First-principles data

With r2SCAN meta-GGA, we obtain for La8Ag2Au [C2/m] a La 5d PDOS at EF (states/eV/La atom) of 0.94, a La 4f PDOS at EF (states/eV/La atom) of 0.12, an Ag 4d PDOS at EF (states/eV/Ag atom) of 0.052 and an Au 5d PDOS at EF (states/eV/Au atom) of 0.091. Calculations on Y2Ni4CuSb3 [P-4m2] with r2SCAN meta-GGA yield an Y 4d PDOS at EF (states/eV/Y atom) of 0.69, a Ni 3d PDOS at EF (states/eV/Ni atom) of 0.53, a Cu 3d PDOS at EF (states/eV/Cu atom) of 0.13, a Sb 5s PDOS at EF (states/eV/Sb atom) of 0.018 and a Sb 5p PDOS at EF (states/eV/Sb atom) of 0.27. With r²SCAN+rVV10, we obtain for LiTl3U2S6 [C2/m, monoclinic] a Tl 6s PDOS at EF (states/eV/Tl atom) of 0.001, a Tl 6p PDOS at EF (states/eV/Tl atom) of 0.012, a U 6d PDOS at EF (states/eV/U atom) of 0.061, a U 5f PDOS at EF (states/eV/U atom) of 0.86 and a S 3p PDOS at EF (states/eV/S atom) of 0.033. With r2SCAN meta-GGA, we obtain for NaBaPt2Pb4 [Amm2, orthorhombic] a Ba 5d PDOS at EF (states/eV/Ba atom) of 0.34, a Pt 5d PDOS at EF (states/eV/Pt atom) of 0.20, a Pb 6s PDOS at EF (states/eV/Pb atom) of 0.045 and a Pb 6p PDOS at EF (states/eV/Pb atom) of 0.37. Calculations on Ac2AgOsO8 [P-1, triclinic] with r2SCAN meta-GGA yield an Ag 4d PDOS at EF (states/eV/Ag atom) of 0.36, an Ac 6d PDOS at EF (states/eV/Ac atom) of 0.031, an Ac 5f PDOS at EF (states/eV/Ac atom) of 0.016, an Os 5d PDOS at EF (states/eV/Os atom) of 0.45 and an O 2p PDOS at EF (states/eV/O atom) of 0.16. Calculations on Ni3MoTe4 [P-43m] with r2SCAN meta-GGA yield a Ni 3d PDOS at EF (states/eV/Ni atom) of 0.94, a Mo 4d PDOS at EF (states/eV/Mo atom) of 0.66, a Te 5s PDOS at EF (states/eV/Te atom) of 0.004 and a Te 5p PDOS at EF (states/eV/Te atom) of 0.40. With r2SCAN meta-GGA, we obtain for Mg14ZnGa [Amm2] a Zn 3d PDOS at EF (states/eV/Zn atom) of 0.005, a Ga 4s PDOS at EF (states/eV/Ga atom) of 0.072 and a Ga 4p PDOS at EF (states/eV/Ga atom) of 0.47. Calculations on La2RhGe [Amm2, orthorhombic] with r2SCAN meta-GGA yield a La 5d PDOS at EF (states/eV/La atom) of 0.90, a La 4f PDOS at EF (states/eV/La atom) of 0.11, a Rh 4d PDOS at EF (states/eV/Rh atom) of 0.49, a Ge 4s PDOS at EF (states/eV/Ge atom) of 0.017 and a Ge 4p PDOS at EF (states/eV/Ge atom) of 0.59. With r2SCAN meta-GGA, we obtain for TiCrRhGa [F-43m, cubic] a Ti 3d PDOS at EF (states/eV/Ti atom) of 1.01, a Cr 3d PDOS at EF (states/eV/Cr atom) of 0.92, a Rh 4d PDOS at EF (states/eV/Rh atom) of 0.55, a Ga 4s PDOS at EF (states/eV/Ga atom) of 0.045 and a Ga 4p PDOS at EF (states/eV/Ga atom) of 0.32. Calculations on Ba2Au4Ge3As [P-4m2, tetragonal] with r2SCAN meta-GGA yield a Ba 5d PDOS at EF (states/eV/Ba atom) of 0.45, an Au 5d PDOS at EF (states/eV/Au atom) of 0.15, a Ge 4s PDOS at EF (states/eV/Ge atom) of 0.045, a Ge 4p PDOS at EF (states/eV/Ge atom) of 0.63, an As 4s PDOS at EF (states/eV/As atom) of 0.051 and an As 4p PDOS at EF (states/eV/As atom) of 0.43. With r²SCAN+rVV10, we obtain for K2Hg2Bi [Immm, orthorhombic] a Hg 5d PDOS at EF (states/eV/Hg atom) of 0.010, a Bi 6s PDOS at EF (states/eV/Bi atom) of 0.017 and a Bi 6p PDOS at EF (states/eV/Bi atom) of 0.68. With r²SCAN+rVV10, we obtain for Ca5Y3Se8 [R-3m, rhombohedral] a Ca 3d PDOS at EF (states/eV/Ca atom) of 0.29, an Y 4d PDOS at EF (states/eV/Y atom) of 1.04 and a Se 4p PDOS at EF (states/eV/Se atom) of 0.054. With r2SCAN meta-GGA, we obtain for ZrTa3Fe8 [R3m] a Zr 4d PDOS at EF (states/eV/Zr atom) of 0.62, a Ta 5d PDOS at EF (states/eV/Ta atom) of 1.50 and a Fe 3d PDOS at EF (states/eV/Fe atom) of 0.56. Calculations on ZrZnAl4 [Cmmm, orthorhombic] with r2SCAN meta-GGA yield a Zr 4d PDOS at EF (states/eV/Zr atom) of 0.80, a Zn 3d PDOS at EF (states/eV/Zn atom) of 0.010 and an Al 3p PDOS at EF (states/eV/Al atom) of 0.24. With r2SCAN meta-GGA, we obtain for LaPd3PtB [P6/mmm, hexagonal] a La 5d PDOS at EF (states/eV/La atom) of 0.34, a La 4f PDOS at EF (states/eV/La atom) of 0.042, a Pd 4d PDOS at EF (states/eV/Pd atom) of 0.15, a Pt 5d PDOS at EF (states/eV/Pt atom) of 0.19 and a B 2p PDOS at EF (states/eV/B atom) of 0.28. Calculations on Ti6Fe5Rh [Cmmm] with r2SCAN meta-GGA yield a Ti 3d PDOS at EF (states/eV/Ti atom) of 0.29, a Fe 3d PDOS at EF (states/eV/Fe atom) of 0.45 and a Rh 4d PDOS at EF (states/eV/Rh atom) of 0.21. Calculations on orthorhombic dichromium boride with r2SCAN meta-GGA yield a Cr 3d PDOS at EF (states/eV/Cr atom) of 0.62 and a B 2p PDOS at EF (states/eV/B atom) of 0.034. Calculations on Nb2WTe4Se2 [R3m, rhombohedral] with r²SCAN+rVV10 yield a Nb 4d PDOS at EF (states/eV/Nb atom) of 0.76, a W 5d PDOS at EF (states/eV/W atom) of 0.11, a Te 5s PDOS at EF (states/eV/Te atom) of 0.004, a Te 5p PDOS at EF (states/eV/Te atom) of 0.21 and a Se 4p PDOS at EF (states/eV/Se atom) of 0.027. With r2SCAN meta-GGA, we obtain for Sc2PtSn [P21/m, monoclinic] a Sc 3d PDOS at EF (states/eV/Sc atom) of 0.26, a Pt 5d PDOS at EF (states/eV/Pt atom) of 0.051, a Sn 5s PDOS at EF (states/eV/Sn atom) of 0.005 and a Sn 5p PDOS at EF (states/eV/Sn atom) of 0.061. Calculations on Au13Al2 [P-1, triclinic] with r2SCAN meta-GGA yield an Au 5d PDOS at EF (states/eV/Au atom) of 0.089 and an Al 3p PDOS at EF (states/eV/Al atom) of 0.36. Calculations on Ba2Pd3 [Cmce, orthorhombic] with r2SCAN meta-GGA yield a Ba 5d PDOS at EF (states/eV/Ba atom) of 0.25 and a Pd 4d PDOS at EF (states/eV/Pd atom) of 0.066. Calculations on Nb10Ge6P [P-31m, trigonal] with r2SCAN meta-GGA yield a Nb 4d PDOS at EF (states/eV/Nb atom) of 0.74, a Ge 4s PDOS at EF (states/eV/Ge atom) of 0.011, a Ge 4p PDOS at EF (states/eV/Ge atom) of 0.10 and a P 3p PDOS at EF (states/eV/P atom) of 0.067. With r2SCAN meta-GGA, we obtain for CaSc2Ni9 [R-3m, rhombohedral] a Ca 3d PDOS at EF (states/eV/Ca atom) of 0.21, a Sc 3d PDOS at EF (states/eV/Sc atom) of 0.37 and a Ni 3d PDOS at EF (states/eV/Ni atom) of 0.69. With r2SCAN meta-GGA, we obtain for Sc6Sn2CN [P4/mmm] a Sc 3d PDOS at EF (states/eV/Sc atom) of 0.83, a Sn 5s PDOS at EF (states/eV/Sn atom) of 0.001, a Sn 5p PDOS at EF (states/eV/Sn atom) of 0.017, a C 2p PDOS at EF (states/eV/C atom) of 0.035 and a N 2p PDOS at EF (states/eV/N atom) of 0.035.